First-principles data

Crystal, Space group, Case, Theory, Result
PbHgTe2, No. 166, -, optB88-vdW, softest optical mode frequency at q = 0 (negative if unstable) 36.32 cm-1
MgZnO2, No. 26, +3% [100] uniaxial strain, r2SCAN, softest optical mode frequency at q = 0 (negative if unstable) 105.3 cm-1; mean high-frequency relative permittivity 3.409; directionally averaged long-wavelength refractive index 1.846